Calculated properties

formula; system; method; remark; net Rh gain per ALD cycle at a substrate temperature of 100 °C [atoms/nm²]; net Rh gain per ALD cycle at a substrate temperature of 200 °C [atoms/nm²]; net Rh gain per ALD cycle at a substrate temperature of 300 °C [atoms/nm²]
thermal ALD of Rh on Rh(100) from Rh(EtCp)(chd), then N2H4; doses: 10 Pa for 2 s then 100 Pa for 10 s, with 5 s purges, chd: 1,3-cyclohexadiene; a mean-field microkinetic model on rev-vdW-DF2 (worse than guessing on published processes); "this model missed its lab check; the model has no sink for the precursor's carbon, so any that stays limits growth; no growth of Rh, with solid C favoured; that may be false, as this functional puts deposition too far uphill"; 0.00; 0.00; 0.00